{"formula": "TiSe2S", "sg": "P21/m", "xc": "LDA", "remark": "doubtful: it includes the strain energy of another functional's geometry", "energy of mixing from TiS3 and TiSe3 in the P21/m structure [meV/atom]": 6.347}